1. HfTaIr6 (Fm-3m): TM calculated E_gap 0.00 eV
2. Cd4 Te5 Zn1 (I-4): r2SCAN+D4 calculated E_gap 1.24 eV [experiment: Cd0.8Zn0.2Te (alloy, F-43m): optical gap = 1.57 eV (300 K, transmission cut-on energy, optical transmission)]
3. Si (010) surface (C2/m), H-passivated thin film, t = 7.7 Å: HISS calculated E_gap 3.23 eV [experiment: bulk Si (phase not stated): band gap = 1.17 eV (indirect, X valley)]
4. Cu1 O1 S1 Sc1 (100) surface (P4/nmm), 14.4 Å thin film: HISS (remark: doubtful: the cells may differ in a second way, such as a distortion that only some of them made, so their differences needn't come from the stated change) calculated E_gap 3.07 eV
5. Ba1 Pd2 Sn2 (100) surface (P4/nmm), 7.1 Å thin film: HSE06 calculated E_gap 0.00 eV
6. Ca3 Cu1 Rh1 (Pmmn): GAM (remark: doubtful: it relaxed to a cell whose proportions differ from the given one's by over 8%) calculated E_gap 0.00 eV
7. Rh2PdZn3 (P4/mmm): r²SCAN calculated E_gap 0.00 eV
8. PdNi2Al3 (P4/mmm): HSE06 calculated E_gap 0.00 eV
9. Cr1 Ni5 Zn4 (P4/mmm): HSE06 calculated E_gap 0.00 eV
10. Ni2SnAs (Pmmn), (001) surface, 19.5 Å film: r2SCAN+rVV10 calculated E_gap 0.00 eV
11. As1 In1 (001) surface (P4₂/mnm), 6.5 Å thin film: WC calculated E_gap 0.15 eV [experiment: bulk As1 In1 (F-43m): band gap = 0.35 eV (300 K)]
12. CaEuPBr (P2/m): HSE12 calculated E_gap 1.07 eV
13. In1 La1 O1 Se2 (100) surface (P4/nmm), 8.2 Å thin film: PBEsol calculated E_gap 1.27 eV
14. Ru1 Si2 Sr1 (100) surface (P2₁/m), 9.0 Å thin film: HSE06 calculated E_gap 0.00 eV
15. Eu (10-11) surface (P6₃/mmc), 11.6 Å thin film: PBEsol calculated E_gap 0.00 eV [experiment: bulk Eu (phase not stated): band gap = 0 eV (metallic, no gap)]
16. Co1 Fe1 Ti1 V1 (110) surface (F-43m), 4.1 Å thin film: r²SCAN (remark: doubtful) calculated E_gap 0.00 eV